the reaction 3 MoO2Cl2(g) + 4 CO(g) → Mo(s) + 2 MoOCl3(g) + 4 CO2(g) by ωB97M(2) with measured sublimation enthalpies (remark: the same calculation in ωB97M-V missed its lab check) -> reaction enthalpy ΔH at T = 298 K -1.79 eV
reaction Rh(C2H4)2(acac)(g) + 47/2 H2O2(g) → Rh(s) + 9 CO2(g) + 31 H2O(g), acac: acetylacetonate by CCSD(T) with measured sublimation enthalpies -> reaction enthalpy ΔH at T = 298 K -78.98 eV
reaction Ru(CH2CHCHCH2)(PhEt)(g) + 8 CH3OH(g) → Ru(s) + 8 CO(g) + 12 CH4(g), PhEt: ethylbenzene by ωB97M(2) with measured sublimation enthalpies (remark: the same calculation in ωB97M-V missed its lab check) -> reaction enthalpy ΔH at T = 298 K -3.61 eV
formation of solid Ir and gaseous 4 PF3 + 1/4 CH4 + 1/4 H2O from gas-phase IrH(PF3)4 + 1/4 HCHO by CCSD(T) with measured sublimation enthalpies -> reaction enthalpy ΔH at T = 298 K 2.04 eV